Relaxed structures from a DFT study of Sc on Pd's site at the 1/2⟨110⟩ edge dislocation in Pd (Fm-3m)

They can include metastable forms and reference structures, such as a clean host or a free molecule. Learned potentials proposed many of the starting structures, and made any amorphous part.

The defect in the perfect supercell (Pd287Sc), relaxed in PBEsol with the first 48 atoms held:
288
Lattice="21.9351 0 0 10.9675 20.1486 0 0 0 9.4982" pbc="T T T"
Pd 5.484 6.716 0
Pd 8.226 6.716 0
Pd 10.968 6.716 0
Pd 13.709 6.716 0
Pd 9.597 2.239 0.792
Pd 17.822 8.955 0.792
Pd 20.564 8.955 0.792
Pd 23.306 8.955 0.792
Pd 20.564 15.671 0.792
Pd 8.226 4.478 1.583
Pd 10.968 4.478 1.583
Pd 19.193 11.194 1.583
Pd 21.935 11.194 1.583
Pd 9.597 0 2.375
Pd 6.855 6.716 2.375
Pd 9.597 6.716 2.375
Pd 12.339 6.716 2.375
Pd 20.564 13.432 2.375
Pd 16.451 8.955 3.166
Pd 19.193 8.955 3.166
Pd 21.935 8.955 3.166
Pd 24.677 8.955 3.166
Pd 9.597 4.478 3.958
Pd 20.564 11.194 3.958
Pd 5.484 6.716 4.749
Pd 8.226 6.716 4.749
Pd 10.968 6.716 4.749
Pd 13.709 6.716 4.749
Pd 9.597 2.239 5.541
Pd 17.822 8.955 5.541
Pd 20.564 8.955 5.541
Pd 23.306 8.955 5.541
Pd 20.564 15.671 5.541
Pd 8.226 4.478 6.332
Pd 10.968 4.478 6.332
Pd 19.193 11.194 6.332
Pd 21.935 11.194 6.332
Pd 9.597 0 7.124
Pd 6.855 6.716 7.124
Pd 9.597 6.716 7.124
Pd 12.339 6.716 7.124
Pd 20.564 13.432 7.124
Pd 16.451 8.955 7.915
Pd 19.193 8.955 7.915
Pd 21.935 8.955 7.915
Pd 24.677 8.955 7.915
Pd 9.597 4.478 8.707
Pd 20.564 11.194 8.707
Pd 5.489 0.001 0.001
Pd 8.228 0.002 0.002
Pd 10.966 0.002 0.001
Pd 13.706 0.001 0
Pd 16.451 6.719 -0.001
Pd 24.678 6.719 -0.001
Pd 8.226 13.432 0.004
Pd 10.968 13.432 0.003
Pd 13.709 13.432 0.001
Pd 16.451 13.432 0
Pd 19.193 13.432 0
Pd 21.935 13.432 0
Pd 24.677 13.432 0
Pd 27.42 13.432 0.001
Pd 4.116 2.241 0.792
Pd 6.856 2.24 0.792
Pd 12.339 2.24 0.792
Pd 15.078 2.241 0.792
Pd 20.564 2.24 0.788
Pd 1.38 2.254 0.794
Pd 17.814 2.254 0.794
Pd 6.855 8.954 0.793
Pd 9.597 8.954 0.794
Pd 12.338 8.954 0.793
Pd 15.08 8.956 0.792
Pd 26.048 8.956 0.792
Pd 9.596 15.671 0.795
Pd 12.337 15.674 0.791
Pd 15.083 15.671 0.791
Pd 17.824 15.671 0.792
Pd 23.304 15.671 0.791
Pd 26.046 15.671 0.791
Pd 28.792 15.674 0.791
Pd 2.746 4.485 1.585
Pd 5.486 4.479 1.584
Pd 13.708 4.479 1.584
Pd 16.447 4.485 1.585
Pd 19.192 4.482 1.58
Pd 21.936 4.482 1.579
Pd 8.225 11.191 1.587
Pd 10.967 11.191 1.587
Pd 13.709 11.194 1.584
Pd 16.451 11.194 1.583
Pd 24.677 11.194 1.583
Pd 27.419 11.194 1.584
Pd 10.97 17.911 1.581
Pd 13.716 17.91 1.577
Pd 16.457 17.91 1.583
Pd 19.196 17.91 1.585
Pd 21.933 17.91 1.585
Pd 24.672 17.91 1.583
Pd 27.414 17.91 1.577
Pd 30.16 17.911 1.582
Pd 1.373 0.002 2.371
Pd 4.114 0 2.373
Pd 6.856 0.001 2.375
Pd 12.339 0.001 2.376
Pd 15.081 0 2.373
Pd 17.822 0.002 2.371
Pd 4.114 6.718 2.375
Pd 15.079 6.718 2.375
Pd 17.822 6.719 2.374
Pd 20.564 6.718 2.373
Pd 23.306 6.719 2.374
Pd 9.597 13.42 2.389
Pd 12.337 13.433 2.377
Pd 15.079 13.433 2.375
Pd 17.822 13.432 2.374
Pd 23.306 13.433 2.374
Pd 26.049 13.433 2.374
Pd 28.791 13.433 2.377
Pd 31.533 20.146 2.37
Pd 2.744 2.241 3.166
Pd 5.485 2.239 3.167
Pd 8.226 2.239 3.167
Pd 10.968 2.239 3.167
Pd 13.71 2.239 3.167
Pd 16.45 2.241 3.166
Pd 19.193 2.241 3.16
Pd 21.936 2.241 3.16
Pd 5.484 8.955 3.166
Pd 8.225 8.953 3.168
Pd 10.968 8.953 3.168
Pd 13.709 8.955 3.166
Pd 10.969 15.672 3.169
Pd 13.711 15.671 3.166
Pd 16.452 15.671 3.166
Pd 19.193 15.671 3.166
Pd 21.935 15.671 3.166
Pd 24.676 15.671 3.166
Pd 27.417 15.671 3.166
Pd 30.159 15.672 3.169
Pd 20.564 4.485 3.95
Pd 4.115 4.478 3.959
Pd 6.856 4.477 3.958
Pd 12.338 4.477 3.958
Pd 15.079 4.479 3.959
Pd 17.822 4.479 3.955
Pd 23.306 4.48 3.955
Pd 6.854 11.192 3.96
Pd 9.597 11.187 3.966
Pd 12.339 11.192 3.96
Pd 15.082 11.193 3.957
Pd 17.823 11.194 3.957
Pd 23.305 11.194 3.957
Pd 26.046 11.193 3.957
Pd 12.358 17.91 3.957
Pd 15.087 17.91 3.958
Pd 17.824 17.91 3.958
Pd 20.564 17.91 3.958
Pd 23.305 17.91 3.958
Pd 26.043 17.91 3.957
Pd 28.771 17.91 3.958
Pd 31.532 17.91 3.958
Pd 0.002 -0.001 4.746
Pd 2.745 0.001 4.75
Pd 5.485 0 4.75
Pd 8.227 0 4.75
Pd 10.968 0 4.749
Pd 13.71 0 4.75
Pd 16.45 0 4.749
Pd 19.193 -0.001 4.746
Pd 16.451 6.717 4.749
Pd 19.193 6.718 4.747
Pd 21.936 6.718 4.747
Pd 24.677 6.717 4.749
Pd 13.711 13.43 4.749
Pd 16.451 13.432 4.749
Pd 19.193 13.432 4.749
Pd 21.935 13.433 4.749
Pd 24.677 13.432 4.749
Pd 27.417 13.43 4.749
Pd 8.225 13.431 4.755
Pd 10.969 13.431 4.755
Pd 1.37 2.239 5.538
Pd 4.113 2.238 5.541
Pd 6.855 2.239 5.541
Pd 12.339 2.239 5.541
Pd 15.082 2.238 5.541
Pd 17.825 2.238 5.538
Pd 20.565 2.252 5.526
Pd 6.854 8.952 5.542
Pd 9.597 8.953 5.543
Pd 12.339 8.952 5.542
Pd 15.081 8.953 5.54
Pd 26.047 8.954 5.54
Pd 9.596 15.674 5.545
Pd 12.34 15.669 5.545
Pd 15.081 15.671 5.543
Pd 17.823 15.67 5.54
Pd 23.306 15.671 5.54
Pd 26.047 15.671 5.543
Pd 28.788 15.669 5.544
Pd 2.742 4.477 6.331
Pd 5.484 4.477 6.333
Pd 13.71 4.477 6.332
Pd 16.452 4.477 6.331
Pd 19.194 4.48 6.328
Pd 21.936 4.48 6.329
Pd 8.225 11.189 6.336
Pd 10.969 11.189 6.336
Pd 13.714 11.186 6.331
Pd 16.453 11.193 6.331
Pd 24.675 11.193 6.331
Pd 27.415 11.186 6.331
Pd 10.969 17.909 6.333
Pd 13.715 17.91 6.339
Pd 16.457 17.91 6.333
Pd 19.196 17.909 6.331
Pd 21.933 17.909 6.331
Pd 24.672 17.91 6.333
Pd 27.413 17.91 6.339
Pd 30.159 17.909 6.334
Pd 4.116 0 7.125
Pd 6.858 0 7.125
Pd 12.337 0 7.124
Pd 15.079 0 7.125
Pd 20.565 0.001 7.12
Pd 4.113 6.715 7.123
Pd 15.081 6.715 7.123
Pd 17.823 6.717 7.122
Pd 20.564 6.717 7.122
Pd 23.306 6.717 7.122
Pd 9.597 13.431 7.127
Pd 12.347 13.417 7.121
Pd 15.083 13.431 7.123
Pd 17.823 13.432 7.123
Pd 23.306 13.432 7.123
Pd 26.046 13.431 7.124
Pd 28.781 13.418 7.121
Pd 12.337 20.146 7.124
Pd 28.793 20.146 7.124
Pd 2.742 2.239 7.914
Pd 5.484 2.239 7.916
Pd 8.226 2.24 7.915
Pd 10.968 2.239 7.915
Pd 13.71 2.239 7.915
Pd 16.452 2.239 7.914
Pd 19.193 2.24 7.912
Pd 21.936 2.239 7.912
Pd 5.483 8.953 7.916
Pd 8.226 8.954 7.917
Pd 10.968 8.954 7.917
Pd 13.71 8.952 7.916
Pd 10.968 15.67 7.917
Pd 13.711 15.669 7.918
Pd 16.456 15.67 7.915
Pd 19.195 15.669 7.915
Pd 21.933 15.669 7.914
Pd 24.673 15.67 7.915
Pd 27.417 15.67 7.918
Pd 30.16 15.67 7.917
Pd 4.113 4.478 8.707
Pd 6.855 4.478 8.707
Pd 12.339 4.478 8.707
Pd 15.08 4.478 8.707
Pd 17.821 4.481 8.704
Pd 20.564 4.477 8.703
Pd 23.307 4.481 8.704
Pd 6.854 11.191 8.709
Pd 9.597 11.194 8.71
Pd 12.34 11.191 8.709
Pd 15.081 11.193 8.707
Pd 17.822 11.193 8.707
Pd 23.306 11.193 8.707
Pd 26.048 11.193 8.707
Pd 12.341 17.91 8.706
Pd 15.101 17.91 8.707
Pd 17.834 17.91 8.707
Pd 20.564 17.91 8.707
Pd 23.295 17.91 8.707
Pd 26.029 17.91 8.707
Pd 28.788 17.91 8.707
Sc 31.532 17.91 8.707
Pd 0.001 0.002 9.496
Pd 2.745 0.002 9.496
Pd 16.45 0.002 9.496
Pd 19.193 0.002 9.496
Pd 19.193 6.717 9.496
Pd 21.935 6.717 9.496
